Calculations on the (010) surface of InBiS2 [P21/m, #11] (d_slab = 11.1 Å) with DFT (PBEsol) yield a CBM depth below vacuum of 4.77 eV.